First-principles data

* Cs2Sc2Sb2S (space group I4/mmm): r2SCAN+rVV10 E_form -1.26 eV atom⁻¹
* tetragonal GeO2, O vacancy (VO): HSE06 (remark: further charges may be stable) transition level (0/2+) above Ev 2.55 eV, transition level (0/2+) below Ec 1.19 eV
* Ba7SrAu3 (space group Cm): r2SCAN+rVV10 monolayer thickness t (top to bottom atomic plane) 3.50 angstrom, interlayer d-spacing of the bulk 7.52 angstrom, closest atomic contact between neighboring layers 4.64 angstrom
* SrCo2As2 (space group I4/mmm), neutral As vacancy (VAs), arsenic-rich environment: r²SCAN formation energy E_f 3.24 eV
* stibivanite-2O (VSb2O5), (001) surface plane, top layer a half layer of O, then a half layer of Sb, a half layer of V, a half layer of O, a half layer of O, O, a half layer of O, a half layer of V, a half layer of Sb, 2 Sb, V, 2 O, a half layer of O and 4 O: r2SCAN+U calculated band gap at the surface 2.38 eV
* GaAlTeS (space group P3m1): HSE06 calculated monolayer energy gap 1.78 eV
* Mg2HfO4 (space group C2/m), O vacancy, site 4i at 0.16 0 0.32: DD-RSH-CAM (remark: further charges may be stable) double donor level (+/2+) above Ev 4.44 eV, double donor level (+/2+) below Ec 2.99 eV, donor level (0/+) above Ev 5.24 eV, donor level (0/+) below Ec 2.19 eV
* Ca4GeN4 (space group P21/c), Ge-on-N antisite (GeN), at (0.4, 0.52, 0.61) on a 4e lattice site: DD-RSH-CAM (remark: further charges may be stable) acceptor level (−/0) above Ev 2.16 eV, acceptor level (−/0) below Ec 0.74 eV